DFT results

Within DFT (PBEsol), Li2Pd5Sb (I4/mmm, no. 139) (using the Pd5Cu2Sb cell parameters) is found to have a density of states N(E) averaged over approximately EF ± 0.2 eV of 0.401 states/eV per atom. Within PET-OMat-S (machine-learned potential), Zn2Sc2SiGe (P-6m2, no. 187) is found to have a V/N of 17 A^3/atom. Zn3HgS2Se2 (R3m, no. 160) ((0001)-plane biaxial strain: +2%) was studied in MACE-MPA-0 (machine-learned potential), where its strain energy per atom equals 5.558 meV atom⁻¹ and its avg. in-plane stress (+ = tension) equals 1.847 GPa. Within r2SCAN meta-GGA, Fe4MnV5 (P4/mmm, no. 123) ((001)-plane biaxial strain: -1.5%) (remark: doubtful) is found to have a density of states N(E) averaged over approximately EF ± 0.2 eV of 0.710 states/eV per atom, a spin polarization ratio near the Fermi energy of 26.89 % and a maximum local spin moment of 2.400 μB. Al5Pt2Co (I4/mmm, no. 139) was studied in EAM (force field), where its K0 equals 145 GPa. Co8Cr (I4/mmm, no. 139) (uniaxial strain ε = +1.6% along [100]) was studied in r2SCAN meta-GGA (remark: doubtful), where its density of states N(E) averaged over approximately EF ± 0.2 eV equals 0.797 states/eV per atom, its spin polarization ratio near the Fermi energy equals -41.44 % and its maximum local spin moment equals 1.752 μB. Within DFT-LDA, ZnTe (R3m, no. 160) is found to have a calculated direct gap Eg,dir of 1.305 eV. When ZnTe (F-43m) is measured, the band gap is 2.26 eV (298 K). OsMnCsO6 (P312, no. 149) was studied in HSE06 hybrid DFT, where its net spin moment equals 0.4 μB/atom.